First-principles data

A surface Mo atom (bonded to 10 Mo, and to Si of the adsorbate; level with the adsorbate-free surface's top heavy atom; one of 2 alike) beside the adsorbed product of the step SiMe3* → SiMe2* + Me* (earlier: SiMe3(NMe2) dissociates at its bond to NMe2) on bare Mo(110) surface (coverage 0.89 per nm²) was studied in r2SCAN ΔSCF on r2SCAN+rVV10 geometries (remark: its lab check passed, but had no case like this; the product may have lower forms), where its core-level Mo 3d5/2 binding energy (from the Fermi level, calibrated to one measured line) equals 227.63 eV, its core-level Mo 3d5/2 binding-energy shift (relative to the substrate's own line) equals -0.26 eV, its initial-state part of the Mo 3d5/2 shift (relative to the substrate's own line) equals -0.21 eV and its final-state (screening) part of the Mo 3d5/2 shift (relative to the substrate's own line) equals -0.05 eV.
the P63mc phase of GaN incorporating 1.2×10²¹ Si atoms per cm³ in place of 2.78% of its Ga atoms (periodic array of neutral dopants, at the undoped r2SCAN lattice, no spin-orbit coupling) was studied in LAK on r2SCAN geometries (remark: not checked against measurements), where its band velocity relative to the undoped band's (corrected for the array's band folding, at the Fermi surface) equals 0.99, its spectral weight kept by the unfolded band (at the Fermi surface) equals 98 %, its share of the band on Si (at the Fermi surface) equals 0.8 % and its share of the band on the replaced atom before doping (at the Fermi surface) equals 1.0 %.
Within RPBE//rev-vdW-DF2, the reaction H2* + I* → HI* + H* on Al-terminated γ-TiAl(110) (remark: probably too high; only an estimate, as no saddle converged) is found to have an activation barrier from the separately adsorbed reactants of 1.54 eV.
scission of C₂H₂* into CHC* and H* on the (100) face of the δ phase of Ni₂Si terminated by Ni (axes b < a < c) was studied in harmonic transition-state theory on RPBE//rev-vdW-DF2, where its log10 of the forward rate constant in s⁻¹ (200 °C) equals 2.8, its log10 of the forward rate constant in s⁻¹ (300 °C) equals 4.7, its log10 of the forward rate constant in s⁻¹ (400 °C) equals 6.0, its log10 of the backward rate constant in s⁻¹ (300 °C, per site at unit coverages) equals 6.6 and its log10 of the reaction probability per collision from the gas (300 °C) equals -0.6.
the dissociation of adsorbed CH₂CNHC into adsorbed CH₂CNC and H on the Co/Si-terminated CoSi(100) surface was studied in RPBE//rev-vdW-DF2, where its activation barrier from the adsorbed reactant equals 1.40 eV.
Within ωB97M-V/SMD//B3LYP-D4, the aqueous etch step in which water breaks the Si-H bond of Si(SiH₃)₃-H (cluster model for silicon) with the aid of HF (3 further explicit waters, etchant at 1 mol/L, an alternative to the lowest path found, direct path with no adduct) (remark: this method missed its lab check) is found to have a Gibbs energy barrier at 25 °C (largest rise from the reactants or any minimum reached first) of 148.4 kJ/mol.
CO2 adsorbed on hydroxylated hexagonal La2O3(0001), with 10.0 OH per nm² (coverage 0.83 per nm², intact) was studied in ωB97M-V//r2SCAN+rVV10 (remark: not checked against measurements; one of several forms of this termination; the surface is metastable, as it has a lower form; a bond of the surface opens), where its adsorption energy (negative if bound) equals -1.57 eV.
Within harmonic transition-state theory on RPBE//rev-vdW-DF2, the dissociation of adsorbed CH₂CHC into adsorbed CHCHC and H on Ru(101̄5) is found to have a log10 of the forward rate constant in s⁻¹ (200 °C) of 10.3, a log10 of the forward rate constant in s⁻¹ (300 °C) of 10.8, a log10 of the forward rate constant in s⁻¹ (400 °C) of 11.2 and a log10 of the backward rate constant in s⁻¹ (300 °C, per site at unit coverages) of 7.4.
A Zn atom (bonded to 4 O; 3.01 Å from the defect) at an O vacancy holding one H (charge +1; as H on metal; the missing O was bonded to 1 In and 2 Zn; nearest metals Zn at 1.8 Å, In at 2.0 Å, Zn at 3.0 Å, Zn at 3.1 Å and Ga at 3.1 Å) in amorphous mixed oxide of indium, gallium and zinc in the atomic proportions 1:1:4 was studied in LAK on r2SCAN geometries (remark: such values missed their lab check; a learned potential made the glass), where its quadrupole coupling C_Q of ⁶⁷Zn equals 25.5 MHz.
the gas-phase dissociative ionization e⁻ + AsH(NH2) → AsH⁺ + NH2 + 2 e⁻ was studied in r2SCAN-D4//ωB97X-D3(BJ) (remark: not checked against measurements), where its thermochemical threshold energy at 0 K equals 12.45 eV.
Within ωB97M-V//ωB97X-D3(BJ), gaseous MoCl(CO)⁻ (anion of: carbonylchloromolybdenum) is found to have a ground-state spin multiplicity of 5.
Within DFT (PBEsol), ReAl₁₂ in Im3̄ (r2SCAN structure) is found to have a ballistic conductance per area (across the (001) plane) of 0.308 ×10¹⁵ S/m², a ballistic conductance per area (across the (110) plane) of 0.327 ×10¹⁵ S/m² and a ballistic conductance per area (across the (111) plane) of 0.325 ×10¹⁵ S/m².
Within PBEsol ΔSCF on r2SCAN+rVV10 geometries, a C atom (bonded to 2 H and 2 C; 4.1 Å above the adsorbate-free surface's top heavy atom) of intact adsorbed Ru(EtCp)2 on (111) surface of iridium with 25% of its fcc hollows occupied by oxygen in a 2×2 superstructure (coverage 0.98 per nm²) (remark: not checked against measurements; partly dissociated, with a bond stretched by over 18%; the hole is probably overscreened in this small cell; a charge-transfer final state, so the main line may lie higher) is found to have a core-level C 1s binding-energy shift (relative to C bonded to 2 H and 2 C in gaseous Ru(EtCp)2, after adding the adsorbate-free surface's work function) of 1.09 eV.
CO₂ on Pt(111) was studied in RPBE//rev-vdW-DF2 (remark: the same calculation in rev-vdW-DF2 missed its lab check), where its adsorption energy (negative if bound) equals 0.10 eV and its formation energy (against H2O(g), CH4(g) and H2(g)) equals 2.12 eV.
Within r2SCAN-D4//rev-vdW-DF2, Mg(C₅H₅)₂(s) (molecular crystal, space group P21/c, 2 formula units per primitive cell, hypothetical packing copied from the Fe analogue) (remark: the same calculation in rev-vdW-DF2 missed its lab check on differences between like compounds) is found to have a static sublimation energy (no vibrations) of 74.9 kJ/mol, a sublimation enthalpy at 298 K of 68.6 kJ/mol and a D4 dispersion part of the static sublimation energy of 42.4 kJ/mol.
A surface O atom (bonded to 3 Al; accepting an H bond from O; 2.9 Å below the adsorbate-free surface's top heavy atom) beside intact adsorbed AlMe3 on am-Al₂O₃ with a surface OH concentration of 7.2 per nm² (coverage 0.90 per nm²) was studied in r2SCAN ΔSCF on r2SCAN+rVV10 geometries (remark: its lab check passed, but had no case like this; one small patch, and a learned potential made the glass; the surface is metastable, as it has a lower form; at best metastable, as a reacted form is lower; a bond of the surface opens), where its core-level O 1s binding energy (from the vacuum level of the adsorbate-free surface, calibrated to one measured line) equals 535.98 eV, its core-level O 1s binding-energy shift (relative to the substrate's own line) equals -0.05 eV, its initial-state part of the O 1s shift (relative to the substrate's own line) equals -0.13 eV and its final-state (screening) part of the O 1s shift (relative to the substrate's own line) equals 0.08 eV.
Within transition-state theory on HSE06-D3(BJ)//r2SCAN+rVV10, the reaction RuCp2 → C10H9Ru* + H* (by C-H scission, and then H2O leaves to the gas, taking the surface's OH with it; RuCp2 = bis(cyclopentadienyl)ruthenium) on Cu2O(100) with 5.6 bridging OH per nm² (a model of copper's native oxide) (1.43 nm² cell, gas at 10 Pa) (remark: r2SCAN+rVV10 missed its lab check on sticking probabilities; a lower path may exist) is found to have a Arrhenius activation energy of the reaction from the adsorbed state (250 °C) of 1.51 eV, a log10 of the rate constant of the reaction from the adsorbed state in s⁻¹ (250 °C) of -1.8, a log10 of the reverse rate constant in s⁻¹ (250 °C) of 10.4 and a log10 of the reaction probability per collision (250 °C) of -10.1.
Within RPBE//r2SCAN+rVV10, the reaction Hf* + 4 F* + 2 Hhfac(g) → HfF2(hfac)2(g) + 2 HF(g) at the added Hf atom (originally bonded to 6 F) on HfF₄(100) surface with one added formula unit of HfF₄ (1.52 nm² cell) (remark: r2SCAN+rVV10 missed its lab check on which materials etch) is found to have an overall reaction energy per atom removed of 0.20 eV.
Within r2SCAN molecular dynamics, a recoiling Si atom in Si in Fd-3m (bonded to 4 Si, 144-atom cell at 0 K, kicked along [-1 0.19 0], 47° from pointing at a bonded neighbour, on a line that passes 1.5 Å from the Si atom 4.3 Å ahead, one trajectory after a recoil of 22.6 eV) is found to have a kinetic energy of the struck atom (at 36.92 fs) of 5.08 eV, a kinetic energy of the struck atom (at 56.41 fs) of 0.21 eV and a kinetic energy of the struck atom (at 82.99 fs) of 0.15 eV.
HfCp2Me2 adsorbed on α-cristobalite SiO2(101) with 2.4 OSiMe3 and 2.4 OH per nm² (coverage 0.61 per nm², intact) was studied in RPBE-D3//r2SCAN+rVV10 (remark: not checked against measurements; one of several forms of this termination), where its adsorption energy (negative if bound) equals -0.57 eV.
the P21/c monoclinic phase of Hf₀.₅Zr₀.₅O₂ with Ge dopants occupying 6.25% of cation sites (stress-free, one quasi-random Hf15Zr15Ge2O64 cell) was studied in r2SCAN+rVV10 (remark: not checked against measurements), where its energy relative to the polar Pca21 phase equals -33.6 meV per formula unit.
F_i in a-In-Ga-Zn-O (In:Ga:Zn = 5:1:6) (charge -1, as a fluoride ion, with F bonded to Ga at 1.98 Å, Zn at 2.10 Å, In at 2.60 Å) was studied in r2SCAN meta-GGA (remark: a learned potential made the glass), where its highest harmonic wavenumber of the defect's atoms, with the host held equals 400 cm-1 and its Bader charge of that F equals -0.81 e.
Within DFT (PBEsol), tetragonal (P42/nmc) ZrO2 with Y on 6.25% of the cation sites and Ta on 6.25% of the cation sites (stress-free, one quasi-random Zr28Y2Ta2O64 cell) (remark: the same calculation in r2SCAN+rVV10 missed its lab check) is found to have a mean static permittivity (at fixed strain) of 52.2, a lowest principal static permittivity (at fixed strain) of 22.3, a middle principal static permittivity (at fixed strain) of 57.9 and a highest principal static permittivity (at fixed strain) of 76.3.
Within transition-state theory on RPBE//r2SCAN+rVV10, the etch step (*N)2(*NH)Si(NH2) + SF4(g) → (*N)2(*NH)SiF + SF3(NH2)(g) (SF4 replacing NH2) on β-Si₃N₄(0001) with surface densities of 6.0 NH₂/nm² and 6.0 NH/nm² (1.50 nm² cell) (remark: r2SCAN+rVV10 missed its lab check on barriers) is found to have a log10 of the rate of crossing the barrier in s⁻¹ (from the gas at 1 Torr, per free site, 25 °C) of -30.1, a log10 of the rate of crossing the barrier in s⁻¹ (from the gas at 1 Torr, per free site, 250 °C) of -17.3 and a log10 of the rate of crossing the barrier in s⁻¹ (from the gas at 1 Torr, per free site, 600 °C) of -10.3.
Within HSE06 (relaxed in HSE06), H interstitial in amorphous Ga-Zn-O (Ga:Zn = 1:5) (150-atom sample no. 7) (remark: a learned potential made the glass; not checked against measurements; the RPA puts such levels lower in energy) is found to have a transition level below conduction band (+1/-1, between each charge's most stable site, counting only the hydride at -1) of -0.62 eV and a transition level below conduction band (+1/-1, between each charge's most stable site) of -0.44 eV.
An O atom (in CHO2; bonded to H and C) of reacted HCOOH (split into CHO2 (on Al and Ru) and H (on Ru)) on bare RuAl(110) (coverage 1.00 per nm²) was studied in r2SCAN+rVV10 (remark: other products may be lower), where its bond length O-H equals 0.97 Å, its bond length O-C equals 1.34 Å and its height above the adsorbate-free surface's top heavy atom equals 2.8 Å.
Interstitial F in bixbyite In2O3 in Ia-3 (charge 0, spin 1/2, about C1 symmetry, nucleus: In with 6 O at 2.11 to 2.24 Å, 4.64 Å from the atom with the most spin) was studied in DD-PBE0 on HSE06 geometries (remark: the isotropic part lacks core polarization), where its isotropic ¹¹⁵In hyperfine coupling a equals -20.2 MHz and its axial ¹¹⁵In hyperfine coupling b (A∥ = a + 2b) equals 1.29 MHz.
the Si adatom on Si-terminated CuAl2-type Ta2Si(211) (ideal cut) was studied in DFT (PBEsol) (remark: the same calculation in r2SCAN missed its lab check on pure metals' adatoms; another, rearranged cut of this plane is lower; this ideal face wouldn't be stable in equilibrium), where its migration barrier (along [-111]) equals 1.18 eV and its migration barrier (across [-111]) equals 1.92 eV.
Within r2SCAN meta-GGA, a free-standing 1.24 nm thick (111) film of NiSi2 in Fm-3m (12 atomic layers, both faces Si-terminated and cut 0.78 Å above the next Ni layer, 300 K, current along [10-1]) (remark: not checked against measurements) is found to have a ballistic conductance per width (Fermi level shifted by -0.2 eV) of 5.98 G₀/nm, a ballistic conductance per width (Fermi level shifted by -0.1 eV) of 6.07 G₀/nm, a ballistic conductance per width (Fermi level shifted by +0.1 eV) of 9.50 G₀/nm and a ballistic conductance per width (Fermi level shifted by +0.2 eV) of 10.1 G₀/nm.
Within r2SCAN+rVV10, one CH4 molecule in porous organosilicate glass (SiCOH) with a CH3:Si ratio of 2:3 (Si₂₇C₁₈O₄₅H₅₄ model) (at one cell's lowest site, centred 2.82 Å from the nearest atom of the undisturbed glass, closest contact H to H 2.53 Å, at rest) (remark: the glass is a bond-switching model) is found to have a Bader charge of the molecule of 0.01 e, a longest bond length in the molecule of 1.093 Å, a largest displacement of an atom of the glass of 0.19 Å and a strain energy of the glass of 0.01 eV.
cyclo[CCHCHCHCH] adsorbed on Si-terminated TaSi2(10-12) was studied in rev-vdW-DF2, where its net Bader charge on the adsorbate equals -1.30 e, its work function change on adsorption (one adsorbate per 1.53 nm²) equals -0.36 eV and its highest harmonic wavenumber of the adsorbate equals 3145 cm-1.
gaseous RuF(CO)3 (name: tricarbonylfluororuthenium) was studied in ωB97X-D3(BJ), where its lowest Hirshfeld spin population on one carbonyl ligand equals -0.01 and its highest Hirshfeld spin population on one carbonyl ligand equals 0.01.